First-principles data

## CaPd2P2 (space group I4/mmm)
r²SCAN results
remark: not checked against measurements
open-sheet share of the Fermi surface area: 100 %

## amorphous In-Ga-Zn oxide (In:Ga:Zn = 1:2:1), In atom (bonded to 6 O at 2.11 to 2.29 Å), defect-free, quenched sample 2
HSE06 on r2SCAN geometries results
remark: such values missed their lab check, which had only other elements; a learned potential made the glass
¹¹⁵In nuclear quadrupole coupling constant (C_Q): 201 MHz

## aqueous-phase Si–O bond scission in the SiO2 cluster model Si(OSiH3)3-OH by HF in the presence of H3PO4, 3 additional explicit water molecules, 1 M preassociated etchant, associative pathway
ωB97M-V/C-PCM//B3LYP-D4 results
remark: this method missed its lab check
ΔG of the reactant complex vs. separated reactants (25 °C): 24.4 kJ/mol
G(TS1) − G(separated reactants) for Si–F bond formation with H transfer at 25 °C: 64.4 kJ/mol
ΔG of the first intermediate (adduct) vs. separated reactants at 25 °C: 59.2 kJ/mol
Gibbs energy ΔG of the 2nd intermediate (addition complex) relative to the infinitely separated reactants at 25 °C: 44.3 kJ/mol
G_rel of the 3rd intermediate (adduct, T = 25 °C, zero at isolated reactants): 39.6 kJ/mol
ΔG(TS4) vs. separated reactants (Si–O cleavage, 25 °C): 41.5 kJ/mol

## (0001)-oriented crystalline SiO2 (α-quartz) with 9.7 geminal surface hydroxyls per nm², N atom (in C12H31N4W; bonded to 2 C and W) of reacted W(NtBu)2(NMe2)2 (turned into C12H31N4W (with H from the slab, on O)), 0.70 nm⁻² coverage
r2SCAN+rVV10 results
remark: other products may be lower
nitrogen–carbon bond length: 1.45 Å
nitrogen–tungsten bond length: 1.99 Å
height above the topmost non-hydrogen atom of the adsorbate-free surface: 2.2 Å

## isolated W adatom on the clean p(2×2) buckled-dimer Si(100) surface
r2SCAN+rVV10 results
remark: this method missed its lab check on barriers; it lies within the top layers, so is no ordinary adatom; assumes that the spin changes freely along the path
Ed (hopping, easiest direction): 1.979 eV

## reaction Ti(N(CH3)2)2(CH3)Cl* + H* → Ti(N(CH3)2)2Cl* + CH4* on Al-terminated Al3Ti(110)
harmonic transition-state theory on RPBE//rev-vdW-DF2 results
log10(kf/s⁻¹) at 200 °C, per site at unit coverages: 7.3
log10(kf/s⁻¹) at 300 °C, per site at unit coverages: 8.4
log10(kf/s⁻¹) at 400 °C, per site at unit coverages: 9.2
log₁₀(k_−1/s⁻¹), reverse step, per site with θ = 1 for each reacting adsorbate, T = 300 °C: -6.3

## [VO2(H2O)4]⁺ + H⁺ + e⁻ = [VO(OH)(H2O)4]⁺ (aqueous)
PBE0-D3(BJ)/SMD//B3LYP-D4 with no outer waters results
remark: the same calculation in ωB97M-V/SMD missed its lab check; the method's mean absolute error on like measurements is 0.38 V
standard reduction potential on the SHE scale: 1.06 V

## I–Ba pair (neutral atoms, isolated), zero of energy at infinitely separated atoms, lowest electronic state obtained
scalar-relativistic CCSD(T) results
remark: not checked against measurements
energy relative to the separated atoms at R = 0.4 Å: 7299.7 eV
energy relative to the separated atoms at R = 0.45 Å: 5231.5 eV
energy relative to the separated atoms at R = 0.5 Å: 3828.2 eV
energy relative to the separated atoms at R = 0.6 Å: 2111.2 eV
energy relative to the separated atoms at R = 0.7 Å: 1284.2 eV
energy relative to the separated atoms at R = 0.9 Å: 532.7 eV